SnO2 [P42/mnm] (rutile-type structure, in shear on (110) along [001], other stresses relaxed) was studied in r²SCAN, where its E_strain at shear strain γ = 21% equals 157.9 meV/atom, its E_strain at shear strain γ = 24.5% equals 210.3 meV/atom, its E_strain at shear strain γ = 28% equals 267.1 meV/atom and its E_strain at shear strain γ = 31.5% equals 324.6 meV/atom.

The Au_Ga defect in GaAs (charge +1, spin 3/2, about C3v symmetry, nucleus: As with 4 Ga at 2.45 to 2.46 Å, 6.19 Å from the atom with the most spin, mean of 6 alike) was studied in DD-PBE0 on HSE06 geometries (remark: the ground state is unsure), where its ⁷⁵As NQCC equals 9.93 MHz and its integrated spin magnetization in the atom's Voronoi volume equals 0.043 electrons.

Within HSE06 ΔSCF on r2SCAN+rVV10 geometries, a C atom (in C2H7NSi; bonded to 3 H and N; one of 2 alike) of the adsorbed product of the step O-H* + O-SiH(NMe2)2* → (O)2SiH(NMe2)* + HNMe2 (earlier: SiH(NMe2)3 binds at O-H and loses NMe2 as HNMe2) on non-crystalline InGaZnO4 carrying 6.9 OH per nm² of surface (adsorbate coverage of 0.86 per nm²) (remark: not checked against measurements; one small patch, and a learned potential made the glass; the surface is metastable, as it has a lower form; the product may have lower forms) is found to have a C 1s core-level shift relative to C bonded to 3 H and N in gas-phase SiH(NMe2)3 of -0.63 eV.

Within r²SCAN, an O atom (bonded to 2 In and 1 Ga; 3.70 Å from the defect) at an O vacancy with one H 2.4 Å away (charge -1; as H on metal; the missing O was bonded to 1 In, 1 Ga and 2 Zn; the metals nearest to the vacant site are Zn at 1.5 Å, Zn at 1.6 Å, In at 2.0 Å, Ga at 3.0 Å and Ga at 3.6 Å) in amorphous indium gallium zinc oxide with an atomic ratio of In:Ga:Zn = 1:1:2 (remark: not checked against measurements; a learned potential made the glass; it may ionize in a larger cell; metals trap two of the electrons, and in HSE06 such forms are almost never as stable as charge +1; includes a lasting rearrangement of the glass; without the cell's charged background, about 0.2 eV higher per unit of positive charge; with the core hole its sign may differ) is found to have an initial-state contribution to the O 1s binding energy shift from the average over O atoms in the defect-free film of -0.02 eV and a defect-induced initial-state shift in the O 1s binding energy of the same atom of -0.13 eV.

A Ga atom (bonded to 4 O; 3.67 Å from the defect) at interstitial H (charge -1; as H on metal; nearest metals Ga at 1.6 Å, In at 2.5 Å, Ga at 2.7 Å, Ga at 2.8 Å and In at 3.5 Å) in amorphous indium-gallium oxide (1:2 In:Ga) was studied in HSE06 on r2SCAN geometries (remark: such values missed their lab check; a learned potential made the glass; usually not the lowest form at this charge; includes a lasting rearrangement of the glass), where its C_Q (e²qQ/h) of ⁷¹Ga equals 13.9 MHz.

Within PBEsol, the band of the Si-O stretch of OH bonded to Si (mixed with the motion of the slab's own bonds; bend of OH bonded to Si; the higher in wavenumber of 2 such; 2 modes per cell) at the reacting site before the step O-MoCl4* + SiH4 → O-MoHCl3* + SiH3Cl (earlier: MoCl5 binds at O-H and loses Cl as HCl) on α-cristobalite SiO2(101) with 4.9 single silanols per nm² (1.6 nm² cell) (remark: such values missed their lab check in r2SCAN+rVV10) is found to have an intensity-weighted mean harmonic frequency of 955 1/cm.

Within rev-vdW-DF2//r2SCAN+rVV10, the etch step (*Ge)(*GeH)GeF2 → the surface without it + GeF2(g) (GeF2 leaving; once the site has reacted with 1 HF) on Ge(110) with a single hydrogen atom chemisorbed on each first-layer germanium atom (1.36 nm² supercell) (remark: not checked against measurements) is found to have a ΔE (adsorbed products, before desorption) of 0.43 eV.

gaseous TiOCl2 (name: dichlorooxotitanium) was studied in G0W0@ωB97X-D3(BJ)//ωB97X-D3(BJ) (remark: not checked against measurements), where its ionization energy of occupied level 7, counted from the highest, degenerate levels grouped equals 13.7 eV, its ionization energy of occupied level 8, counted from the highest, degenerate levels grouped equals 13.7 eV, its ionization energy of occupied level 9, counted from the highest, degenerate levels grouped equals 13.9 eV, its ionization energy of occupied level 10, counted from the highest, degenerate levels grouped equals 24.8 eV and its ionization energy of occupied level 11, counted from the highest, degenerate levels grouped equals 28.3 eV.

A nearest-neighbor Zr_Y–Ca_Y pair in bixbyite Y2O3 (most favourable atomic arrangement for each defect charge) was studied in DD-r2SCAN (remark: not checked against measurements), where its (+/0) thermodynamic transition level above the valence band edge equals 1.13 eV, its pressure coefficient of ε(+1/0) − E_V equals -9 meV/GPa and its d[E_C − ε(+1/0)]/dP equals 38 meV/GPa.

Solute Ni atoms in ZrSi2 [Cmcm, No. 63] (element-rich limits at μ_i = μ_i(pure element) or where a vacancy formation energy reaches zero, other compounds neglected) was studied in RPBE on r2SCAN geometries (remark: the same calculation in r2SCAN missed its lab check), where its equilibrium activation energy for diffusion by the Zr vacancy mechanism, relative to its most stable site (Zr-rich limit) equals 9.55 eV, its Q (V_Si mechanism, equilibrium, Zr-rich, from the most stable site) equals 1.23 eV, its Q (V_Zr mechanism, equilibrium, Si-rich, from the most stable site) equals 6.20 eV and its equilibrium activation energy for diffusion by the Si vacancy mechanism, relative to its most stable site (Si-rich limit) equals 2.87 eV.

Within rev-vdW-DF2, a 6-atom Sb cluster on hydroxylated α-Al2O3(0001), with 15.3 bridging OH per nm² (lowest-energy structure found, unreacted with the surface) (remark: the same calculation in r2SCAN+rVV10 missed its lab check) is found to have an E_b = [n E_adatom/slab − E_cluster/slab − (n − 1) E_slab]/n of 1.90 eV, a dissociation energy for loss of one atom as an isolated adatom of 2.40 eV, a mean adsorption energy per atom relative to free atoms (positive = exothermic) of 2.51 eV, an E_4 + E_2 − E_N (adsorbed clusters, N the total number of atoms) of 0.92 eV and an E_3 + E_3 − E_N (adsorbed clusters, N the total number of atoms) of 1.89 eV.

Within r²SCAN, an O atom (of a hydroxyl; neighbours In at 2.08 Å (which has 4 O), In at 2.31 Å (5 O); H at 0.968 Å; 0.97 Å from the defect) at interstitial H (charge -1; as a hydroxyl; nearest metals In at 2.7 Å, In at 2.8 Å, In at 2.9 Å, In at 3.2 Å and In at 3.7 Å) in a-In2O3 (remark: not checked against measurements; a learned potential made the glass; metals trap two of the electrons, and in HSE06 such forms are almost never as stable as charge +1; without the cell's charged background, about 0.2 eV higher per unit of positive charge; with the core hole its sign may differ) is found to have an initial-state contribution to the O 1s binding energy shift from the average over O atoms in the defect-free film of 0.18 eV and a defect-induced initial-state shift in the O 1s binding energy of the same atom of 0.47 eV.

Within HSE06 on r2SCAN geometries, an O atom (neighbours In at 2.04 Å (which has 6 O), In at 2.12 Å (6 O), In at 2.13 Å (6 O); 3.47 Å from the defect) at an O vacancy holding one H (charge +1; as H on metal; the missing O was bonded to 4 In; nearest metals In at 2.0 Å, In at 2.5 Å, In at 2.6 Å, In at 3.4 Å and In at 4.2 Å) in amorphous indium gallium zinc oxide with an atomic ratio of In:Ga:Zn = 10:1:1 (remark: such values missed their lab check; a learned potential made the glass) is found to have a ¹⁷O QCC (C_Q) of 6.19 MHz and an electric field gradient asymmetry parameter of 0.35.

The metal atom (of those within 4 Å) whose 1s level changes most at an O vacancy (charge +2) in amorphous In-Ga-Zn oxide (In:Ga:Zn = 1:3:6) was studied in HSE06 on r2SCAN geometries (remark: such values missed their lab check; a learned potential made the glass; most sites include a lasting rearrangement of the glass), where its gallium-71 quadrupolar coupling magnitude C_Q averaged across 7 sites where the atom is gallium equals 31.0 MHz, its ⁷¹Ga QCC magnitude (C_Q), min. of 7 sites where the metal is Ga equals 16.5 MHz, its greatest absolute value of e²qQ/h (C_Q) for ⁷¹Ga among 7 such sites occupied by gallium equals 69.3 MHz and its 1σ site-to-site scatter of the unsigned ⁷¹Ga quadrupole coupling C_Q (e²qQ/h) for 7 sites where the atom in question is Ga equals 17.9 MHz.

Within r²SCAN, a nearest-neighbor S_O–Ba_Hf pair in monoclinic HfO2 (charge +4, at a 3-fold site of O, C1 symmetry, local vibrational mode: the 2nd highest of 3, mainly a stretch of O-S) (remark: its lab check passed, but had no case like this) is found to have a harmonic frequency shift Δω for ³⁴S relative to ³²S at the defect's sulfur site of -9.7 1/cm and a ¹⁶O → ¹⁸O isotope shift of the harmonic frequency for an O atom 1.54 Å from the defect S atom of -30.7 1/cm.

The Nb_Bi defect in rhombohedral Bi2Te3 was studied in r2SCAN+rVV10 (remark: the spin is unsure), where its local magnetic moment on the Nb atom in charge state -1, within its PAW sphere equals 1.82 μB.

Within harmonic transition-state theory on rev-vdW-DF2, the reaction HI* → H* + I* on Rh(111) precovered with 1.9 acac per nm² (1.57 nm² cell, acac: acetylacetonate) (remark: this method missed its lab check on clean surfaces' barriers; any barrier to entering the layer is left out; the saddle is mainly another motion than the bond's breaking) is found to have a log10 of the unblocked reaction probability per gas-surface encounter at 300 °C (no blocking by the layer) of 0.0.

The Mo_i defect in ZrSiO4 [I41/amd, No. 141] was studied in HSE06, where its closest molybdenum–oxygen distance, charge state +6 equals 1.72 Å, its closest molybdenum–oxygen distance, charge state +5 equals 1.73 Å, its closest molybdenum–oxygen distance, charge state +4 equals 1.83 Å, its closest molybdenum–oxygen distance, charge state +3 equals 2.01 Å, its closest molybdenum–oxygen distance, charge state +2 equals 2.07 Å and its closest molybdenum–oxygen distance, charge state +1 equals 2.13 Å.

Within LAK on r2SCAN geometries, an O atom (neighbours Zn at 1.94 Å (which has 4 O), Zn at 2.03 Å (3 O), In at 2.11 Å (5 O), Zn at 2.22 Å (5 O); 3.25 Å from the defect) at an O vacancy (charge 0; the missing O was bonded to 3 In and 2 Zn; nearest metals Zn at 1.6 Å, In at 1.9 Å, In at 2.4 Å, Zn at 2.4 Å and In at 2.7 Å) in amorphous In-Zn oxide (In:Zn = 1:2) (remark: such values missed their lab check; a learned potential made the glass; includes a lasting rearrangement of the glass) is found to have a ¹⁷O QCC (C_Q) of -2.30 MHz and an electric field gradient asymmetry parameter of 0.68.

Within DD-PBE0 on r2SCAN geometries, an extra Ni atom in hydrogenated amorphous silicon, with 10% H (charge 0, mean over cells' lowest sites) (remark: not checked against measurements; a learned potential made the glass; the glass settled further in some cells) is found to have a solution energy relative to a free Ni atom of -4.82 eV.

O interstitial defect in amorphous Ga2O3 (where it rests as peroxide at charge 0, bond lengths O–Ga 2.14, 2.16 Å on one end and O–Ga 1.84 Å on the other) was studied in HISS (remark: a learned potential made the glass; not checked against measurements, and a related check on crystals missed; a single hole may be bound too weakly; one site in one model; a lower form of another sort isn't counted), where its effective correlation energy U_eff equals -1.36 eV.

Within rev-vdW-DF2, subsurface interstitial F under the Ru/Si-terminated CsCl-type RuSi(110) surface (weakest-bound F at 9.6 atoms/nm² (7/cell), most stable subsurface site at depth ≤ 2.15 Å, others still adsorbed) (remark: a host atom moved far off its site; metastable, as a structure with a displaced host atom lies over 1 eV lower) is found to have a maximum displacement d_max of any host atom in response to all F in the supercell of 1.18 Å and a host-lattice strain energy per cell due to all F atoms of 6.84 eV.

SiH2I2* dissociating to SiH2I* and I* on δ-Ni2Si(100) (b < a < c), Ni-terminated and precovered with 22.9 Ni/nm² (1.05 nm² surface supercell) was studied in harmonic transition-state theory on RPBE//rev-vdW-DF2 (remark: the saddle is mainly another motion than the bond's breaking; further bonds break past the saddle), where its log10 of the reactive uptake coefficient per gas-surface collision at T = 300 °C equals -2.9.

The reaction NH3(g) → NH2* + H* (dissociative adsorption) at the two atoms of one dimer (bare C and bare C) on 2×1-reconstructed diamond(001) surface, otherwise fully H-terminated (surface cell area 1.01 nm²) was studied in transition-state theory on ωB97M-V//r2SCAN+rVV10 with a CCSD(T) cluster correction (remark: r2SCAN+rVV10 missed its lab check on barriers), where its log10 of the reaction rate per free site in s⁻¹ from the gas at 1 Torr and 700 °C equals -0.7, its log10 of the reaction rate per free site in s⁻¹ from the gas at 1 Torr and 900 °C equals -0.1 and its log10 of the reaction rate per free site in s⁻¹ from the gas at 1 Torr and 1100 °C equals 0.4.

A C atom (in C6H18HfN3; bonded to 3 H and N; C-N 1.44 Å) of the adsorbed product of the step Hf(NMe2)4 → Hf(NMe2)3* + NMe2* on pristine Ta(110) (adsorbate coverage of 0.81 per nm²) was studied in PBEsol ΔSCF on r2SCAN+rVV10 geometries (remark: its lab check passed, but had no case like this; the product may have lower forms; the hole is probably overscreened in this small cell; a charge-transfer final state, so the main line may lie higher), where its C 1s binding energy (referenced to the Fermi level, calibrated to one measured line) equals 285.71 eV.

Ga silicate Ga-O scission by H2O2(aq) (cluster model Ga(OH)2(H2O)-OSi(OH)3, no O-O scission) (3 extra explicit H2O, [etchant] = 1 M, incoming ligand coordinates to the metal first) was studied in ωB97M-V/SMD//B3LYP-D4 (remark: this method missed its lab check; the change with temperature is unreliable; the metal has fewer neighbors than in many solids, so may react far more easily than its film; the metal may hold too few waters; ωB97M-V's barriers on metals are below measured ones; forms with a further bridge, which can be much lower, were left out), where its Gibbs free energy barrier at 80 °C (largest rise from the reactants or any preceding minimum) equals 50.6 kJ/mol and its log₁₀(k_TST/s⁻¹) per bond (80 °C, [etchant] = 1 M) equals 5.4.

Solute Ta atoms in Ni3Si [Pm-3m, No. 221] (element-rich limits at μ_i = μ_i(pure element) or where a vacancy formation energy reaches zero, other compounds neglected) was studied in r²SCAN (remark: not checked against measurements; a lower, disordered structure isn't counted; this route is in doubt), where its equilibrium interstitial diffusion activation energy Q in the Ni-rich limit, measured from its lowest-energy site equals 7.28 eV and its equilibrium interstitial diffusion activation energy Q in the Si-rich limit, measured from its lowest-energy site equals 5.80 eV.

A nearest-neighbor Ca_Al–C_N pair in AlN (charge -1, spin 1/2, about C3v symmetry, nucleus: C with 3 Al at 1.92 Å and 1 Ca at 2.25 Å, part of the defect and with the most spin) was studied in DD-PBE0 on HSE06 geometries, where its A_iso(¹³C) equals 40.4 MHz, its dipolar ¹³C hyperfine coupling constant T (A∥ = a_iso + 2T) equals 62.9 MHz and its integrated spin magnetization in the atom's Voronoi volume equals 0.709 electrons.

N substituting for O near the SiO2/GaN interfaces on both polar faces (amorphous SiO2 on GaN(0001) (Ga face), interface no. 1, 0.7 Å from the interface into the SiO2, nearest neighbours 2 Ga + 1 Si) was studied in HSE06 (remark: one site in one model), where its net spin moment, q = 0 equals 1 μB, its shortest bond length of the N atom, to Si, charge state 0 equals 1.770 Å, its IAO charge of the N atom, charge state 0 equals -0.66 e and its highest Hirshfeld atomic spin density, on N, q = 0 equals 0.72 μB.

Within r²SCAN, an O atom (bonded to 1 In, 1 Ga and 1 Zn; 3.18 Å from the defect) at an O vacancy (charge 0; the missing O was bonded to 4 Zn; nearest metals Zn at 1.6 Å, Zn at 1.7 Å, Zn at 1.8 Å, Zn at 1.8 Å and Ga at 3.5 Å) in amorphous indium gallium zinc oxide with an atomic ratio of In:Ga:Zn = 1:1:4 (remark: not checked against measurements; a learned potential made the glass; with the core hole its sign may differ) is found to have an initial-state contribution to the O 1s binding energy shift from the average over O atoms in the defect-free film of -0.06 eV and a defect-induced initial-state shift in the O 1s binding energy of the same atom of 0.06 eV.

the gas-phase ion-pair formation e⁻ + Co(CO)2(NO)(py) → Co(CO)2(py)⁺ + NO⁻ + e⁻ (py: pyridine) was studied in ωB97M-V//ωB97X-D3(BJ) (remark: not checked against measurements; spin-contaminated), where its thermochemical onset at 0 K equals 7.04 eV.

the transition state of the gas-phase ligand exchange Rh(EtCp)(CO)2 + AlH3 → RhH(CO)2 + AlH2(EtCp) (reaction step 1 of 2 on the singlet potential energy surface) was studied in ωB97X-D3(BJ), where its Rh–C distance (bond broken in the reaction) equals 2.17 Å, its Rh-C Mayer bond order (bond broken by the reaction) equals 1.55, its Al–H distance (bond broken in the reaction) equals 1.61 Å, its Al-H Mayer bond order (bond broken by the reaction) equals 0.77, its Rh–H separation for the bond created by the reaction equals 2.24 Å and its Rh-H MBO (bond formed on reaction) equals 0.17.